When the band of the rock of CH3 bonded to Si (the 2nd highest in wavenumber of 3 such; one mode per cell) at the reacting site after the step O-H* + SiMe3(NMe2) → O-SiMe2(NMe2)* + CH4 on OH-terminated amorphous SiO2 (4.1 OH nm⁻²) (1.5 nm² cell) is calculated with PBEsol (remark: not checked against measurements; one small patch, and a learned potential made the glass; the product may have lower forms; rough, from few k-points), the IR intensity per cell summed over both in-plane directions is 19 km/mol.